{"formula": "the reaction HCOOH* → COOH* + H* on Ru(10-15) precovered with 8.9 O per nm²", "case": "1.35 nm² cell", "xc": "optB88-vdW//rev-vdW-DF2", "remark": "the same calculation in rev-vdW-DF2 missed its lab check on clean surfaces' barriers; the layer rearranges into a higher form than its reference, and a lower one may exist; the search may have missed a lower arrangement of the layer; any barrier to entering the layer is left out", "E_TS − E(gas-phase reactant) [eV]": 0.02}